Calculated properties

With r2SCAN+rVV10, we obtain for a single Ti adatom on Al(111) under 1.5% of biaxial tension a shortest distance to an Al atom at the most stable adsorption site of 2.60 Å, an adsorption height at the most stable site, measured from the clean surface's topmost atom of 1.95 Å, an atoms-in-molecules (AIM) charge at the lowest-energy site of 0.45 e and an adatom local spin magnetic moment, magnitude, by Hirshfeld analysis at the energetically most favorable site of 2.03 μB.